1. elementary step CH3CH2C(O)CHCCHCH* + O* → CH3CH2C(O)CHCCHC* + OH* on Ir(211): harmonic transition-state theory on optB88-vdW//rev-vdW-DF2 (remark: the same calculation in rev-vdW-DF2 missed its lab check on barriers) log10 k_fwd (s⁻¹ per site, unit coverages) at 200 °C -5.2, log10 k_fwd (s⁻¹ per site, unit coverages) at 300 °C -2.1, log10 k_fwd (s⁻¹ per site, unit coverages) at 400 °C 0.2, 300 °C reverse rate constant per site at unit coverages, log10(k/s⁻¹) -1.1
2. perovskite (SrTiO3)_8 cell with Al occupying 1 and Ta occupying 1 of the Ti positions, lowest in energy of the configurations tested, no applied stress, space group Pm, referred to pseudocubic axes a ≤ b ≤ c: DFT-LDA (remark: not checked against measurements; omits the quantum motion that keeps real SrTiO3 non-polar; includes local shifts around the defects) polar displacement parallel to a averaged over titanium sites 0.020 Å, average Ti polar off-centering along b 0.019 Å, average Ti polar off-centering along c 0.000 Å
3. aqueous [MoF3(OH)3]²⁻, octahedral, triplet: B3LYP-D4/C-PCM with no outer waters (remark: a species may have a lower form) O-H bond distance (most positive H) 0.971 Å, vibrational ZPE 115.0 kJ mol⁻¹, molybdenum coordination number (CN) 6
4. an O vacancy near the interface of SiO2 on Si(001) (model 2), 0.8 Å into the Si from interface 1, at a site bonded to 2 Si: HSE06 hybrid DFT (remark: one site in one model) total spin moment in charge state 0 0.00 μB, minimum Si–Si distance across the vacancy (q = 0) 2.45 Å
5. gas-phase reaction AlH(CH3)Cl → Al(CH3) + HCl: ωB97M(2)//PBE0-D3(BJ) (remark: the same calculation in ωB97M-V missed its lab check on main-group barriers) activation enthalpy of an individual reaction step at 298 K 303.6 kJ mol⁻¹
6. wurtzite AlN with Lu on 4.17% of the cation sites, stress-free, one quasi-random Al46Lu2N48 cell: DFT (PBEsol) open-circuit LA velocity along c, vL^D 9.89 km s⁻¹
7. dissociation of adsorbed RuCl(CO)2 into adsorbed Ru(CO)2 and Cl on Ru(0001): rev-vdW-DF2 (remark: this method puts whole depositions too far uphill) reaction energy with each species adsorbed separately -0.51 eV
8. gaseous C5F10O, name: perfluoro(3-methyl-2-butanone): binary-encounter-Bethe (BEB) theory on Hartree-Fock orbitals with an ωB97M-V threshold maximum total ionisation cross section by electron impact 16.3 Å²
9. gas-phase dissociative ionization e⁻ + TaCl5(NMe3) → TaCl5 + NMe3⁺ + 2 e⁻: B2GP-PLYP-D3(BJ)//ωB97X-D3(BJ) (remark: not checked against measurements) thermochemical threshold Eth(0 K) 8.92 eV
10. alpha-Al2O3 [R-3c, No. 167], defect pair of C incorporated on the Al sublattice and a native O interstitial, charge -3, C1 symmetry, local vibrational mode: the 2nd highest of 3, mainly a stretch of O-C: r2SCAN meta-GGA (remark: its lab check passed, but had no case like this) harmonic isotope shift ν(¹³C) − ν(¹²C) for substitution of the defect C atom -38.2 1/cm, harmonic ¹⁶O → ¹⁸O isotope shift for the defect O atom -3.0 1/cm, Δω_harm (¹⁶O → ¹⁸O at an O site 1.27 Å from the defect C) -27.9 1/cm
11. an antiparallel bilayer of SnSe2 on ZrSe2 with its upper layer shifted 5/6 of the cell's long diagonal from AbC CbA stacking, sites lettered from the bottom, anions in capitals, strained to a common lattice, AbC AcB is at 1/3: r2SCAN+rVV10 (remark: not checked against measurements) E_tot − E_tot(AbC AcB stacking) 51.75 meV per unit cell, van der Waals gap (distance between facing atomic planes) 3.497 Å, potential step (top vacuum minus bottom vacuum) 46.0 mV
12. gas-phase reaction CH2CHCHCH2 → CH2CHCHCH + H: r2SCAN-D4//PBE0-D3(BJ) (remark: not checked against measurements) ΔH_298K of reaction 446.4 kJ mol⁻¹